Calculations on the (010) surface of FePdNi (Imm2) (7.0 Å film) with LDA (remark: doubtful: it includes the strain energy of another functional's geometry) yield a specific surface energy of 2.69 J/m2.